Computed values

Q: What does r2SCAN meta-GGA give for crystalline CuPt on amorphous Al2O3 with 2 O/nm² between them (remark: a learned potential made the glass; this method failed its lab check)?
A: The effective gate work function φ_m,eff is 6.230 eV.

Task: estimate the r2SCAN meta-GGA result for a largely disordered BePd gate on ZrO2, interfacial oxygen 4.5 nm⁻² (remark: a learned potential made the glass; this method failed its lab check).
Answer: effective gate work function φ_m,eff 3.985 eV

Q: What does r2SCAN meta-GGA give for a largely disordered LaRe gate on HfO2, interfacial oxygen 7 nm⁻² (remark: a learned potential made the glass; this method failed its lab check)?
A: The effective gate work function φ_m,eff is 3.375 eV.

Q: What does r2SCAN meta-GGA give for a La3Tc gate on Al2O3 (remark: a learned potential made the glass; this method failed a lab check: effective work function on HfO₂)?
A: The effective gate work function φ_m,eff is 3.510 eV.

Q: What does r2SCAN meta-GGA give for Cd3Co on amorphous Al2O3 (remark: a learned potential made the glass; this method failed a lab check: effective work function on HfO₂)?
A: The effective gate work function φ_m,eff is 3.993 eV.

Task: estimate the r2SCAN meta-GGA result for a crystalline VWN2 gate on HfSiO4, interfacial oxygen 7 nm⁻² (remark: a learned potential made the glass; this method failed its lab check).
Answer: effective gate work function φ_m,eff 5.853 eV

Task: estimate the r2SCAN meta-GGA result for largely disordered SrZr on amorphous HfO2 with 7 O/nm² between them (remark: a learned potential made the glass; this method failed its lab check).
Answer: effective gate work function φ_m,eff 3.140 eV

Task: estimate the r2SCAN meta-GGA result for a largely disordered AgRu gate on Al2O3, interfacial oxygen 4.5 nm⁻² (remark: a learned potential made the glass; this method failed its lab check).
Answer: effective gate work function φ_m,eff 5.317 eV

Task: estimate the r2SCAN meta-GGA result for a crystalline MoTc gate on HfO2, interfacial oxygen 7 nm⁻² (remark: a learned potential made the glass; this method failed its lab check).
Answer: effective gate work function φ_m,eff 4.719 eV

Task: estimate the r2SCAN meta-GGA result for largely disordered SrW on amorphous HfO2 with 4.5 O/nm² between them (remark: a learned potential made the glass; this method failed its lab check).
Answer: effective gate work function φ_m,eff 3.289 eV

Q: What does r2SCAN meta-GGA give for Mo3V on amorphous Al2O3 (remark: a learned potential made the glass; this method failed a lab check: effective work function on HfO₂)?
A: The effective gate work function φ_m,eff is 4.016 eV.

Q: What does r2SCAN meta-GGA give for a crystalline Nb3Mo gate on Al2O3 (remark: a learned potential made the glass; this method failed its lab check)?
A: The effective gate work function φ_m,eff is 4.143 eV.

Q: What does r2SCAN meta-GGA give for a crystalline W3AlN4 gate on ZrO2, interfacial oxygen 4.5 nm⁻² (remark: a learned potential made the glass; this method failed its lab check)?
A: The effective gate work function φ_m,eff is 4.213 eV.

Q: What does r2SCAN meta-GGA give for a crystalline WAlN2 gate on HfO2 (remark: a learned potential made the glass; this method failed its lab check)?
A: The effective gate work function φ_m,eff is 4.041 eV.

Q: What does r2SCAN meta-GGA give for a MoSr gate on Al2O3 (remark: a learned potential made the glass; this method failed a lab check: effective work function on HfO₂)?
A: The effective gate work function φ_m,eff is 3.305 eV.

Q: What does r2SCAN meta-GGA give for Os3Ru on amorphous Al2O3 (remark: a learned potential made the glass; this method failed a lab check: effective work function on HfO₂)?
A: The effective gate work function φ_m,eff is 4.518 eV.

Task: estimate the r2SCAN meta-GGA result for a crystalline VWN2 gate on Al2O3, interfacial oxygen 7 nm⁻² (remark: a learned potential made the glass; this method failed its lab check).
Answer: effective gate work function φ_m,eff 5.986 eV

Task: estimate the r2SCAN meta-GGA result for Be3Pt on amorphous ZrO2 (remark: a learned potential made the glass; this method failed a lab check: effective work function on HfO₂).
Answer: effective gate work function φ_m,eff 3.810 eV

Q: What does r2SCAN meta-GGA give for a HfPt gate on Al2O3 (remark: a learned potential made the glass; this method failed a lab check: effective work function on HfO₂)?
A: The effective gate work function φ_m,eff is 3.947 eV.

Task: estimate the r2SCAN meta-GGA result for a Ta gate on HfO2 (remark: a learned potential made the glass; this method failed a lab check: effective work function on HfO₂).
Answer: effective gate work function φ_m,eff 3.738 eV

Task: estimate the r2SCAN meta-GGA result for a W3Hf gate on HfSiO4 (remark: a learned potential made the glass; this method failed a lab check: effective work function on HfO₂).
Answer: effective gate work function φ_m,eff 3.970 eV

Q: What does r2SCAN meta-GGA give for an IrNi gate on HfSiO4 (remark: a learned potential made the glass; this method failed a lab check: effective work function on HfO₂)?
A: The effective gate work function φ_m,eff is 4.916 eV.

Q: What does r2SCAN meta-GGA give for a Ni3Cr gate on ZrO2 (remark: a learned potential made the glass; this method failed a lab check: effective work function on HfO₂)?
A: The effective gate work function φ_m,eff is 4.398 eV.

Q: What does r2SCAN meta-GGA give for a largely disordered LuMo gate on Al2O3, interfacial oxygen 7 nm⁻² (remark: a learned potential made the glass; this method failed its lab check)?
A: The effective gate work function φ_m,eff is 3.294 eV.